Computed values

r²SCAN gives orthorhombic Sn<sub>4</sub>CuPtLa<sub>2</sub> (space group Amm2) a copper 3d occupation number per atom of 9.7, an occupied Cu 3d band center relative to the Fermi level of -3.59 eV, a tin 5s occupation number per atom of 1.4, an occupied Sn 5s band center relative to the Fermi level of -7.90 eV, a tin 5p occupation number per atom of 2.8 and an occupied Sn 5p band center relative to the Fermi level of -3.14 eV.